With r2SCAN meta-GGA, we obtain for ordered Mg₀.₅Zn₀.₅O (P4̄m2) a calculated VBM–CBM gap of 2.51 eV. As measured, Mg0.5Zn0.5O (alloy) has a band gap of 4.5 eV (film). With r2SCAN meta-GGA, we obtain for ordered Hf₀.₂₅Zr₀.₅Ti₀.₂₅O₂ (P2) (P2 ordering, 75% unlike pairs) a calculated VBM–CBM gap of 3.43 eV. Calculations on zincblende Si₀.₅Sn₀.₅ with HSE06 hybrid DFT yield a calculated VBM–CBM gap of 1.10 eV. With r2SCAN meta-GGA, we obtain for GeSiSn (P3m1) (-2.4% [0001] uniaxial strain) a calculated VBM–CBM gap of 0.00 eV.